Simulation summary

DFT-HSE06 predicts that Ba3GeSe4 in Pmn2_1 has a calculated band gap of 2.7 eV.

r2SCAN+rVV10 predicts that AgInSeS in Cc has a mean Bader basin volume (Ag) of 23.0 Å³, a mean Bader basin volume (In) of 20.0 Å³, a mean Bader basin volume (Se) of 32.2 Å³ and a mean Bader basin volume (S) of 27.9 Å³.

DFT-r2SCAN gives Y3Ga5SiO14 in P3 an energy of formation of -2.8 eV/atom.

r2SCAN+rVV10 predicts that Sn3O2F2 in Pnma has a mean electron mass of 1.30 m_e.

r2SCAN+rVV10 predicts that NdTeCl in P4/nmm has a distance to the next valence band of 0.00 eV.

r2SCAN+rVV10 gives the 121Sb Mössbauer spectrum of trigonal GST-147 a mean isomer shift against InSb of -6.07 mm/s.

DFT-r2SCAN gives antiperovskite Sc3PbB an electrons per atom (filled shells, Sc 3d) of 1.7, a band centre from the Fermi level (filled shells, Sc 3d) of -1.64 eV, an electrons per atom (filled shells, Pb 6s) of 1.6, a band centre from the Fermi level (filled shells, Pb 6s) of -8.83 eV, an electrons per atom (filled shells, Pb 6p) of 3.4 and a band centre from the Fermi level (filled shells, Pb 6p) of -2.10 eV.

r2SCAN + spin-orbit coupling gives CsSn3Br7 in C2/m a valence spin splitting of 0.00 meV, a valence spin splitting coefficient α of 0.00 eV Å, a conduction spin splitting of 0.00 meV and a conduction spin splitting coefficient α of 0.00 eV Å.

r2SCAN+rVV10 predicts that CaAs4 in P4_12_12 has an electrons per atom (filled shells, As 4s) of 1.7, a band centre from the valence band top (filled shells, As 4s) of -10.25 eV, an electrons per atom (filled shells, As 4p) of 3.6 and a band centre from the valence band top (filled shells, As 4p) of -2.43 eV.

DFT-r2SCAN gives Zr3RhPt2ZnAl2 in Amm2 an absorption of a small sphere in water (400 to 700 nm) of 13 μm²/μm³ and an absorption of a small sphere in water (700 to 1350 nm) of 5.2 μm²/μm³.

r2SCAN+rVV10 gives C12H9FOS2 in P2_1 a field gradient Vzz (O) of -16.5 ×10²¹ V/m², a field gradient's asymmetry (O) of 0.05, a quadrupole coupling size (O) of 10.2 MHz, a highest NQR line (O) of 3.07 MHz, a field gradient Vzz (F) of 27.0 ×10²¹ V/m² and a field gradient's asymmetry (F) of 0.21.

r2SCAN shifted to the HSE06 gap + spin-orbit coupling gives Li2AgBiCl6 in R3 a refractive index at 589 nm (across c) of 2.08 and a refractive index at 589 nm (along c) of 2.05.

DFT-r2SCAN gives FeNi2Cu in Pmmm an electrons per atom (filled shells, Fe 3d) of 6.6, a band centre from the Fermi level (filled shells, Fe 3d) of -3.40 eV, an electrons per atom (filled shells, Ni 3d) of 8.9, a band centre from the Fermi level (filled shells, Ni 3d) of -2.15 eV, an electrons per atom (filled shells, Cu 3d) of 9.7 and a band centre from the Fermi level (filled shells, Cu 3d) of -3.14 eV.

DFT-r2SCAN gives Li4BeF6 in Cc a mean Bader basin volume (Li) of 3.1 Å³, a mean Bader basin volume (Be) of 1.2 Å³ and a mean Bader basin volume (F) of 16.0 Å³.

DFT-r2SCAN predicts that Mg24Zr5 in I-43m has a mean Bader basin volume (Mg) of 16.1 Å³ and a mean Bader basin volume (Zr) of 47.3 Å³.

DFT-r2SCAN gives SnSi2S6 in C2/c a mean Bader basin volume (Sn) of 18.2 Å³, a mean Bader basin volume (Si) of 5.9 Å³ and a mean Bader basin volume (S) of 31.0 Å³.

DFT-r2SCAN gives Ta2MnRh9 in P4/mmm a field gradient Vzz (Ta) of -1.73 ×10²¹ V/m², a field gradient's asymmetry (Ta) of 0.00, a quadrupole coupling size (Ta) of 132 MHz, a highest NQR line (Ta) of 28.4 MHz, a field gradient Vzz (Mn) of 0.28 ×10²¹ V/m² and a field gradient's asymmetry (Mn) of 0.00.

DFT-r2SCAN predicts that Ti3NiPt2 in Cmmm has a nearest neighbours (Ti–Ni) of 2.70 Å and a nearest neighbours (Ti–Pt) of 2.71 Å.

DFT-r2SCAN gives RaSrEuBiO6 in P-1 a volume of 16 Å³/atom.

DFT-r2SCAN predicts that AuTeO4 in P21/c has a states at the Fermi level of 0.061 per eV per atom.

r2SCAN+U gives FeSbO2F2 in C2/c an elastic constant (C46) of -1.2 GPa.

DFT-r2SCAN gives Zr2Pd9Zn in P4/mmm an interband ε2 (3 eV) of 18 and an interband ε2 (5 eV) of 8.0.

DFT-r2SCAN gives Li4RuPdGa2 in P-4m2 a resistivity times mean free path along worst axis of 16.9 ×10⁻¹⁶ Ω m².

DFT-r2SCAN gives KLi4Cu3Cl12 in Im-3 a nearest neighbours (Cu–Cl) of 2.25 Å, a nearest neighbours (Li–Cl) of 2.55 Å and a nearest neighbours (K–Cl) of 3.41 Å.